amorphous InGaZnO$_4$ (a-InGaZnO$_4$), In atom (bonded to 5 O; 3.23 Å from the defect) at an O vacancy (charge 0; the missing O was bonded to 3 In; nearest metals In at 1.7 Å, In at 1.8 Å, In at 2.1 Å, Zn at 3.1 Å and In at 3.2 Å) by HSE06 on r2SCAN geometries (remark: such values missed their lab check, which had only other elements; a learned potential made the glass) → ¹¹⁵In quadrupole coupling C_Q (eQV_zz/h) 207 MHz